First-principles data

| compound | symmetry | system | method | result |
|---|---|---|---|---|
| LaFeSiH | P4/nmm | - | r2SCAN | magnetic moment 0.00 μB per atom |
| MgPdIn | No. 6 | - | r²SCAN+rVV10 | formation energy -0.43 eV per atom |
| Cs2CeI6 | P4/mnc | no spin | PBE | formation energy -1.40 eV per atom |
| Cs12Au2S5 | No. 44 | - | PBE | volume 51.9 Å³ per atom |